First-principles data

Calculations on LiTaOsGe (F-43m) with PBEsol yield a ΔEf of -0.36 eV per atom.
With PET-MAD-S 1.6 (machine-learned potential), we obtain for Sc2PdAl6 (P-3m1) a ΔEf of -0.53 eV per atom.
Calculations on Rb2PdF2Cl2 (Pmm2) with PET-MAD-S 1.6 (machine-learned potential) yield a ΔEf of -2.01 eV per atom.
With PBEsol, we obtain for SrNiGe3 (I4mm) a ΔEf of -0.53 eV per atom.
Calculations on BaCoIn3 (Pm-3m) with AM05 yield a ΔEf of -0.27 eV per atom.
With r²SCAN+D3(BJ), we obtain for TaTiHfNb3Si4 (Pm) a ΔEf of -0.83 eV per atom.
Calculations on LiNi2AsP (Cmcm) with PET-OMat-S (machine-learned potential) yield a ΔEf of -0.49 eV per atom.
Calculations on K2NaOBr (P4/mmm) with GAM yield a ΔEf of -1.25 eV per atom.
With HSE06, we obtain for Sn3ZnSe4 (Amm2) a ΔEf of -0.41 eV per atom.
Calculations on Mg2PdPtH8 (C2/m) with r2SCAN yield a ΔEf of -0.21 eV per atom.
With LDA, we obtain for YGaAl2 (P4/mmm) a ΔEf of -0.51 eV per atom.
Calculations on MgPb3Ga4O10 (P1) with PBEsol yield a ΔEf of -1.67 eV per atom.